Calculated properties

Q: What does PBEsol give for tetragonal BFe2 in I4/mcm, no. 140?
A: The λep (minority spin) is 0.66 and the transport e-ph coupling strength of minority-spin electrons is 0.70.

Q: What does r2SCAN+rVV10 give for orthorhombic BaCuLaS3 in Pnma, no. 62 (T = 300 K)?
A: The 50% quantile of the κL-weighted phonon frequency distribution for a 100 nm grain size is 51 cm^-1 and the 90% quantile of the κL-weighted phonon frequency distribution for a 100 nm grain size is 122 cm^-1.

Task: estimate the r2SCAN result for monoclinic BaO8P2Th in C2/c, no. 15 (T = 300 K).
Answer: lattice thermal conductivity (kL) 1.4 W/(m K), isotope-pure lattice thermal conductivity (LTC) 1.4 W/(m K), lattice thermal conductivity of a polycrystal with 100 nm grains 1.2 W/(m K), lattice thermal diffusivity αL 0.66 mm²/s, isochoric heat capacity Cv 2.09 MJ/(m³ K) and heat-capacity-weighted anharmonic phonon linewidth as a percentage of frequency 2.8

Q: What does r2SCAN give for SrCaTi2O6 in Pmc21?
A: The second-order elastic constant C44 is 57.5 GPa, the second-order elastic constant C55 is 109 GPa and the second-order elastic constant C66 is 112 GPa.

Task: estimate the HSE06+SOC result for conduction electrons in monoclinic BaMgO7Si2Sr in P2_1, no. 4.
Answer: 900 K Seebeck coefficient when doped to 1e+18 carriers per cubic centimeter -536 uV/K, 900 K Seebeck coefficient when doped to 1e+19 carriers per cubic centimeter -340 uV/K and 900 K Seebeck coefficient when doped to 1e+20 carriers per cubic centimeter -158 uV/K

Task: estimate the r2SCAN result for SrDy2Al2O7 in I4/mmm.
Answer: largest ωLO among the polar modes 807 cm^-1

Task: estimate the r2SCAN result for chalcopyrite As2MgSn in I-42d, no. 122.
Answer: hole Fröhlich polaron binding energy 8 meV and Fröhlich polaron binding energy Ep (electron) 4 meV

Task: estimate the r2SCAN result for orthorhombic Ga7Ni2Y3 in Cmmm, no. 65.
Answer: electron–phonon coupling constant λ 0.49, proportion of the total e-ph coupling strength λ carried by the three lowest-lying branches 23 %, SC transition temperature (Tc) 0.91 K, superconducting Tc from anisotropic theory 1.1 K, superconducting transition temperature from the McMillan formula 1.0 K and Allen-Dynes superconducting critical temperature 1.0 K

Q: What does r2SCAN give for orthorhombic HgNaO4P in Cmcm, no. 63?
A: The constant-volume specific heat capacity at 298 K is 0.396 J/g·K.

Q: What does r2SCAN+SOC give for p-type conduction in monoclinic Ca2O5Te in C2/c, no. 15?
A: The 300 K Seebeck coefficient when doped to 1e+18 carriers per cubic centimeter is 606 uV/K, the 300 K Seebeck coefficient when doped to 1e+19 carriers per cubic centimeter is 409 uV/K, the 300 K Seebeck coefficient when doped to 1e+20 carriers per cubic centimeter is 218 uV/K and the 300 K Seebeck coefficient when doped to 1e+21 carriers per cubic centimeter is 76 uV/K.

Task: estimate the HSE06+SOC result for p-type conduction in monoclinic Mg2O8Te3 in C2/c, no. 15.
Answer: 300 K Seebeck coefficient when doped to 1e+18 carriers per cubic centimeter 650 uV/K, 300 K Seebeck coefficient when doped to 1e+19 carriers per cubic centimeter 453 uV/K, 300 K Seebeck coefficient when doped to 1e+20 carriers per cubic centimeter 260 uV/K and 300 K Seebeck coefficient when doped to 1e+21 carriers per cubic centimeter 83 uV/K

Q: What does HSE06+SOC give for p-type conduction in monoclinic InSb2Se in C2/m, no. 12?
A: The 900 K Seebeck coefficient when doped to 1e+18 carriers per cubic centimeter is 35 uV/K, the 900 K Seebeck coefficient when doped to 1e+19 carriers per cubic centimeter is 81 uV/K, the 900 K Seebeck coefficient when doped to 1e+20 carriers per cubic centimeter is 171 uV/K and the 900 K Seebeck coefficient when doped to 1e+21 carriers per cubic centimeter is 47 uV/K.

Q: What does r2SCAN give for L21 Co2GaNb?
A: The Co RMS displacement per axis at 0 K is 0.040 angstrom, the Nb RMS displacement per axis at 0 K is 0.032 angstrom and the Ga RMS displacement per axis at 0 K is 0.038 angstrom.

Q: What does r2SCAN and r2SCAN+rVV10 give for tetragonal Cd4SSeTe2 in I-42m, no. 121 (remark: signs depend on the cell's orientation)?
A: The purely electronic Pockels coefficient r41 is -3.35 pm/V and the purely electronic Pockels coefficient r63 is -3.33 pm/V.

Q: What does HSE06+SOC give for p-type conduction in orthorhombic CuSSrTe2Y in Cmcm, no. 63?
A: The peak thermoelectric power factor per relaxation time at 300 K for a thermopower magnitude of 100 μV/K or more is 7.6 ×10¹⁰ W/(m K² s).

Task: estimate the r2SCAN+rVV10 result for monoclinic As4Ba2CaGa2 in C2/m, no. 12 (T = 300 K).
Answer: lattice thermal conductivity along the a axis within a single 100 nm grain 1.1 W/(m K), b-axis lattice thermal conductivity of a single 100 nm grain 2.3 W/(m K) and c-axis κph within one 100 nm crystallite 0.99 W/(m K)

Task: estimate the r2SCAN result for BaCuN in C2/c.
Answer: formation enthalpy -0.49 eV atom⁻¹

Q: What does r2SCAN and r2SCAN+rVV10 give for tetragonal AuInSe2 in I-42m, no. 121 (remark: signs depend on the cell's orientation)?
A: The r41 is 2.89 pm/V and the r63 is 1.58 pm/V.

Task: estimate the r2SCAN+U result for elpasolite CrF6KRb2 (remark: has imaginary modes; without LO-TO splitting).
Answer: ω_max(Γ) 553 cm^-1

Task: estimate the r2SCAN result for the O 1s core level of ZrSnO3 in R-3 (reference: IrO2, in space group 136).
Answer: binding energy with respect to the top of the valence band 529.50 eV, BE shift -0.50 eV, initial-state term of the binding energy shift ΔEB -1.83 eV and core-level shift due to final-state effects 1.33 eV

Q: What does r2SCAN give for trigonal As2Mg2Zn in P3m1, no. 156?
A: The refractive index for light polarized perpendicular to the c axis is 3.266 and the refractive index nc (E ∥ c) is 3.339.

Q: What does r2SCAN give for monoclinic Ag2Mn3S6 in C2/m, no. 12 (T = 300 K)?
A: The κ-weighted median phonon group velocity for transport along the most conductive direction is 1.5 km s⁻¹ and the median τph (heat carriers, highest-κ direction) is 0.88 ps.

Task: estimate the r2SCAN+SOC result for p-type conduction in tetragonal ClHSr in P4/nmm, no. 129 (remark: The holes are so heavy that they may hop rather than move in bands, which the calculation assumes).
Answer: 900 K Seebeck coefficient when doped to 1e+18 carriers per cubic centimeter 855 uV/K, 900 K Seebeck coefficient when doped to 1e+19 carriers per cubic centimeter 656 uV/K, 900 K Seebeck coefficient when doped to 1e+20 carriers per cubic centimeter 458 uV/K and 900 K Seebeck coefficient when doped to 1e+21 carriers per cubic centimeter 257 uV/K

Task: estimate the HSE06+SOC result for orthorhombic CuS4ScZr in Imma, no. 74.
Answer: a-axis Seebeck coefficient αa (undoped, T = 600 K) -120 uV/K, a-axis Seebeck coefficient αa (undoped, T = 900 K) -88 uV/K, intrinsic Sbb(600 K) -280 uV/K, intrinsic Sbb(900 K) -164 uV/K, undoped c-axis Seebeck coefficient at 600 K -77 uV/K and undoped c-axis Seebeck coefficient at 900 K 8 uV/K